DFT results

## bare Mo(110) versus amorphous Si3N4 with surface densities of 4.3 nm⁻² NH2 and 4.3 nm⁻² NH, initial uptake of MoCl5 with no inhibitor, partial pressure of the precursor: 10 Pa
transition-state theory on rev-vdW-DF2//r2SCAN+rVV10 (no better than guessing on published processes) results
remark: this method missed its lab check on sticking probabilities; first steps on ideal surfaces, not a film's selectivity; one patch of a glass that a learned potential made; the limits are for a further step that takes 1 s or no time; the slab has a lower form; this approach missed its lab check on selectivity; uptake on Mo(110) may be too high; uptake on Si3N4 may be too high
lower limit of log10 of the uptake rate on Mo(110) over that on Si3N4 (550 °C): 0.4
upper limit of log10 of the uptake rate on Mo(110) over that on Si3N4 (550 °C): 1.4